Relaxed structures from a DFT study of the aqueous cleavage of the Ge-Si bond of Ge(OH)3-SiH3 (a cluster model of SiGe) by HF; 3 further explicit waters

They can include metastable forms and fragments. Learned potentials proposed many of the starting structures.

The reactants' complex (1 F, 1 Ge, 13 H, 6 O and 1 Si atoms, singlet), relaxed in B3LYP-D4 in a continuum of water:
22
pbc="F F F"
O -0.329 -1.577 0.715
Ge -0.597 0.094 1.389
O -2.304 0.144 1.954
O -0.781 1.11 -0.072
Si 1.091 0.789 2.946
F 1.781 -0.79 -2.682
O 1.615 1.522 -1.258
O -2.18 -0.001 -2.154
O -0.221 -1.845 -1.961
H 0.148 -2.173 1.315
H -2.428 -0.305 2.806
H 0.099 1.29 -0.503
H 0.695 2.116 3.47
H 1.164 -0.218 4.03
H 2.368 0.867 2.2
H 0.884 -1.273 -2.366
H 2.311 1.517 -0.583
H 1.763 0.702 -1.781
H -2.146 0.603 -2.911
H -1.757 0.491 -1.407
H -0.969 -1.224 -2.178
H -0.205 -1.838 -0.967
